Computed values

Crystal  System  Method  Remark  Result
the reaction N2H4* → NH2NH* + H* on Mo(110) precovered with 7.1 NH per nm²  1.12 nm² cell  harmonic transition-state theory on r2SCAN+rVV10//rev-vdW-DF2  the same calculation in rev-vdW-DF2 missed its lab check on clean surfaces' barriers; the layer has a lower arrangement that the search missed; the layer rearranges into a higher form than its reference, and a lower one may exist; the search may have missed a lower arrangement of the layer  200 °C forward rate constant, log10(k/s⁻¹) 8.4; 300 °C forward rate constant, log10(k/s⁻¹) 9.2; 400 °C forward rate constant, log10(k/s⁻¹) 9.8
AlH2(acac)(ads) → AlH2(ads) + acac(ads) on Ru(0001)  acac: acetylacetonate  harmonic transition-state theory on rev-vdW-DF2  this method missed its lab check on barriers  200 °C forward rate constant, log10(k/s⁻¹) -5.0; 300 °C forward rate constant, log10(k/s⁻¹) -2.0; 400 °C forward rate constant, log10(k/s⁻¹) 0.1; lg(k_rev/s⁻¹) at 300 °C, site-normalised, unit coverages 7.7; log10 of the reactive sticking probability at 300 °C 0.0
reaction Ti(N(CH3)2)2N* → Ti(N(CH3)2)N* + N(CH3)2* on N/Ti-terminated TiN(100)  -  harmonic transition-state theory on optB88-vdW//rev-vdW-DF2  the same calculation in rev-vdW-DF2 missed its lab check on barriers  200 °C forward rate constant, log10(k/s⁻¹) -6.7; 300 °C forward rate constant, log10(k/s⁻¹) -3.2; 400 °C forward rate constant, log10(k/s⁻¹) -0.8; lg(k_rev/s⁻¹) at 300 °C, site-normalised, unit coverages 9.1
CCHCC* dissociation into CCHC* and C* on Rh(211)  -  harmonic transition-state theory on r2SCAN+rVV10//rev-vdW-DF2  the same calculation in rev-vdW-DF2 missed its lab check on barriers; the slab's lower magnetic state isn't used  200 °C forward rate constant, log10(k/s⁻¹) 3.6; 300 °C forward rate constant, log10(k/s⁻¹) 5.3; 400 °C forward rate constant, log10(k/s⁻¹) 6.5; lg(k_rev/s⁻¹) at 300 °C, site-normalised, unit coverages -1.3
splitting of surface-bound MoONCl2 into surface-bound MoOCl2 and one nitrogen adatom on the (001) face of beta-Mo2N terminated by molybdenum and nitrogen  -  harmonic transition-state theory on optB88-vdW//rev-vdW-DF2  the same calculation in rev-vdW-DF2 missed its lab check on barriers  200 °C forward rate constant, log10(k/s⁻¹) -4.3; 300 °C forward rate constant, log10(k/s⁻¹) -1.2; 400 °C forward rate constant, log10(k/s⁻¹) 1.0; lg(k_rev/s⁻¹) at 300 °C, site-normalised, unit coverages 0.2
reaction Rh(acac)2* → Rh(acac)* + acac* on Si-terminated MnP-type RhSi(011) (axes b < a < c)  acac: acetylacetonate  harmonic transition-state theory on optB88-vdW//rev-vdW-DF2  the same calculation in rev-vdW-DF2 missed its lab check on barriers  200 °C forward rate constant, log10(k/s⁻¹) 7.9; 300 °C forward rate constant, log10(k/s⁻¹) 8.7; 400 °C forward rate constant, log10(k/s⁻¹) 9.3; lg(k_rev/s⁻¹) at 300 °C, site-normalised, unit coverages 6.0
decomposition of adsorbed CH3C to adsorbed CH3 and adsorbed atomic carbon over the Si-terminated (021) surface of C49-phase TiSi2 (lattice constants a < c < b)  -  harmonic transition-state theory on r2SCAN+rVV10//rev-vdW-DF2  the same calculation in rev-vdW-DF2 missed its lab check on barriers  200 °C forward rate constant, log10(k/s⁻¹) -2.7; 300 °C forward rate constant, log10(k/s⁻¹) 0.0; 400 °C forward rate constant, log10(k/s⁻¹) 1.9; lg(k_rev/s⁻¹) at 300 °C, site-normalised, unit coverages -4.2
TaI2(a) + H(a) → TaI(a) + HI(a) on an ε-TaN(10-11) slab terminated by N atoms  -  harmonic transition-state theory on rev-vdW-DF2  this method missed its lab check on barriers; no saddle, and the path may rise further  log₁₀(k1/s⁻¹), forward step, per site with θ = 1 for each adsorbed reactant, T = 200 °C -18.2; log₁₀(k1/s⁻¹), forward step, per site with θ = 1 for each adsorbed reactant, T = 300 °C -12.7; log₁₀(k1/s⁻¹), forward step, per site with θ = 1 for each adsorbed reactant, T = 400 °C -8.7; lg(k_rev/s⁻¹) at 300 °C, site-normalised, unit coverages 7.2
the reaction SiBr2N(CH3)2* → N(CH3)2* + SiBr2* on Si-terminated hexagonal MoSi2(10-11)  -  harmonic transition-state theory on rev-vdW-DF2  this method missed its lab check on barriers; the saddle has no imaginary mode on a rigid slab; the barrier may be too low, as DFT didn't follow the whole path  200 °C forward rate constant, log10(k/s⁻¹) 8.9; 300 °C forward rate constant, log10(k/s⁻¹) 9.7; 400 °C forward rate constant, log10(k/s⁻¹) 10.3; lg(k_rev/s⁻¹) at 300 °C, site-normalised, unit coverages 6.6
cyclo[C(CH2CH3)(SiCl)CHCHCHCH]* → EtCp* + SiCl* on Si-terminated CoSi2(111)  -  harmonic transition-state theory on optB88-vdW//rev-vdW-DF2  the same calculation in rev-vdW-DF2 missed its lab check on barriers  200 °C forward rate constant, log10(k/s⁻¹) 5.0; 300 °C forward rate constant, log10(k/s⁻¹) 6.7; 400 °C forward rate constant, log10(k/s⁻¹) 7.9; lg(k_rev/s⁻¹) at 300 °C, site-normalised, unit coverages 5.9
the reaction SiH2OC(CF3)(CHC(CF3)(O))* → hfac* + SiH2* on Ir(111)  hfac: hexafluoroacetylacetonate  harmonic transition-state theory on optB88-vdW//rev-vdW-DF2  the same calculation in rev-vdW-DF2 missed its lab check on barriers; a pose with a barely broken bond is lower; further bonds break past the saddle  200 °C forward rate constant, log10(k/s⁻¹) 6.0; 300 °C forward rate constant, log10(k/s⁻¹) 7.3; 400 °C forward rate constant, log10(k/s⁻¹) 8.2
Cl-transfer step from adsorbed SiHCl2 to the W(110) surface, SiHCl2* → SiHCl* + Cl*  -  harmonic transition-state theory on RPBE//rev-vdW-DF2  the saddle is mainly another motion than the bond's breaking  200 °C forward rate constant, log10(k/s⁻¹) 12.1; 300 °C forward rate constant, log10(k/s⁻¹) 12.1; 400 °C forward rate constant, log10(k/s⁻¹) 12.2; lg(k_rev/s⁻¹) at 300 °C, site-normalised, unit coverages 3.7
surface dissociation step CH3CH2CH2CH* + * → CH3CH2CH2C* + H* on Ni/Si-terminated NiSi(111)  -  harmonic transition-state theory on RPBE//rev-vdW-DF2  -  200 °C forward rate constant, log10(k/s⁻¹) 1.7; 300 °C forward rate constant, log10(k/s⁻¹) 3.7; 400 °C forward rate constant, log10(k/s⁻¹) 5.1; lg(k_rev/s⁻¹) at 300 °C, site-normalised, unit coverages 3.3
the reaction SiBrCl3* → SiBrCl2* + Cl* on Si-terminated Mo3Si(110)  -  harmonic transition-state theory on optB88-vdW//rev-vdW-DF2  the same calculation in rev-vdW-DF2 missed its lab check on barriers; an adsorbed state has a lower form, perhaps behind a barrier; DFT didn't follow the whole path  200 °C forward rate constant, log10(k/s⁻¹) 10.1; 300 °C forward rate constant, log10(k/s⁻¹) 10.5; 400 °C forward rate constant, log10(k/s⁻¹) 10.8
reaction chain-C6* → CCCC* + C2* on Ni-terminated δ-Ni2Si(100) (axes b < a < c)  chain-C6: a chain of bare carbon atoms  harmonic transition-state theory on r2SCAN+rVV10//rev-vdW-DF2  the same calculation in rev-vdW-DF2 missed its lab check on barriers  200 °C forward rate constant, log10(k/s⁻¹) -1.3; 300 °C forward rate constant, log10(k/s⁻¹) 1.1; 400 °C forward rate constant, log10(k/s⁻¹) 2.7; lg(k_rev/s⁻¹) at 300 °C, site-normalised, unit coverages 3.1
the reaction SiH3Cl* → SiH3* + Cl* on Si-terminated PtSi(011) (axes b < a < c)  -  harmonic transition-state theory on optB88-vdW//rev-vdW-DF2  the same calculation in rev-vdW-DF2 missed its lab check on barriers  200 °C forward rate constant, log10(k/s⁻¹) 6.5; 300 °C forward rate constant, log10(k/s⁻¹) 7.4; 400 °C forward rate constant, log10(k/s⁻¹) 8.0; lg(k_rev/s⁻¹) at 300 °C, site-normalised, unit coverages -3.5; log10 of the reactive sticking probability at 300 °C -4.3